Simulation summary

surface-hydroxylated m-HfO₂(-111) (2.3 OH_t and 2.3 OH_br per nm²), surface Hf atom (bonded to 6 O, and to Cl of the adsorbate; 1.9 Å below the adsorbate-free surface's top heavy atom) beside intact adsorbed HCl, surface concentration Γ = 0.76 nm⁻² | PBEsol ΔSCF on r2SCAN+rVV10 geometries (remark: its lab check passed, but had no case like this; its calibration, in a metal, may not carry over; at best metastable, as a reacted form is lower; less sure for a transition metal in a compound) | core-level Hf 4f7/2 binding energy (from the vacuum level of the adsorbate-free surface, calibrated to one measured line) 21.19 eV
α-cristobalite SiO₂ (101) with silanol number αOH = 4.9 nm⁻² (single silanols), Hf atom (in Cl2H2HfN; bonded to N and 2 Cl, and to 2 O of the surface) of the adsorbed product of the step O-HfCl3* + NH3 → O-HfCl2(NH2)* + HCl (earlier: HfCl4 binds at O-H and loses Cl as HCl), surface concentration Γ = 0.61 nm⁻² | PBEsol ΔSCF on r2SCAN+rVV10 geometries (remark: its lab check passed, but had no case like this; its calibration, in a metal, may not carry over; the product may have lower forms; less sure for a transition metal in a compound) | core-level Hf 4f7/2 binding energy (from the vacuum level of the adsorbate-free surface, calibrated to one measured line) 22.60 eV